[PBE] α-quartz SiO2 in P3221: calculated band gap = 5.67 eV; vs measured: band gap = 9.0 eV (quartz, approximate)
[revPBE+D3] Mg₃Cd₄HgSe₈ in Pm, no. 6, -2% biaxial strain in the (010) plane: hole mass (harmonic mean over directions) = 0.376 m_e, energy relative to the unstrained cell = 2.014 meV/atom, mean in-plane stress, positive in tension = -0.549 GPa
[PBE] Ba₂VRuO₆ in P4/mmm, no. 123 (remark: doubtful): net magnetic moment = 0.15 μB/atom
[PBEsol] Be3MgS3Se in R3m: elastic constant C13 = 38.21 GPa, elastic constant C33 = 181.1 GPa, elastic constant C44 = 23.00 GPa, Poisson's ratio (Hill average) = 0.294, longitudinal speed of sound in a polycrystal = 6.727 km/s, transverse speed of sound in a polycrystal = 3.634 km/s
[PBEsol] spinel iron chromite, +1% biaxial strain in the (001) plane: density = 5.214 g/cm³, mean distance to the nearest neighbour = 1.961 Å, shortest distance from Fe to its first shell of neighbours = 1.954 Å, longest distance from Fe to its first shell of neighbours = 1.954 Å, strain normal to the (001) plane = -1.161 %; vs measured: unstrained FeCr2O4 (spinel, Fd-3m): density = 5.054 g/cm³ (X-ray)
[LDA] TaSn4S10 in P-3m1, -1.6% uniaxial strain along [1-100]: density of states within about 0.4 eV of the Fermi level = 0.166 states/eV per atom
[HSE06] ZrTiS2Se2 in P3m1 (remark: doubtful: the step to a band edge, which was taken from another method's bands, may not hold here): calculated smallest direct gap = 0.826 eV
[PET-OMAD-S (machine-learned potential)] Cd2ZnS3 in P3m1: shear modulus (Hill average) = 20.87 GPa, Young's modulus (Hill average) = 56.44 GPa, elastic constant C11 = 94.07 GPa, elastic constant C12 = 46.88 GPa, elastic constant C13 = 44.62 GPa, elastic constant C33 = 114.2 GPa
[PBEsol] K₂NiCl₄ in P4/mmm, no. 123 (remark: doubtful): mean electronic relative permittivity = 2.762, long-wavelength refractive index (mean over directions) = 1.662
[PBE+rVV10L] MoN (molybdenum mononitride) in P6₃/mmc, no. 194, +2% biaxial strain in the (0001) plane: density of states at the Fermi level = 0.419 states/eV per atom, energy relative to the unstrained cell = 17.07 meV/atom, mean in-plane stress, positive in tension = 13.06 GPa
[LDA] SnReS₂Se₂ in P3m1, no. 156: net magnetic moment = 0.13 μB/atom
[PBE] Mg6Cd2CN in P4/mmm: density of states within about 0.2 eV of the Fermi level = 0.318 states/eV per atom
[MACE-MPA-0+D3(BJ) (machine-learned potential)] Y₂GeSiO₇ in Cm, no. 8 (remark: without LO-TO splitting): highest zone-center phonon frequency = 969 cm-1
[PBE] MgBi in P6̄m2, no. 187, +1% biaxial strain in the (0001) plane: density of states within about 0.2 eV of the Fermi level = 0.526 states/eV per atom, mean Fermi velocity = 9.982 10⁵ m/s
[PBE0@PBE] WTe₂ (tungsten ditelluride), two-dimensional structure: electron affinity = 3.07 eV
[r²SCAN] Cd₃ZnCl₈, two-dimensional structure: mean electron effective mass = 0.45 m_e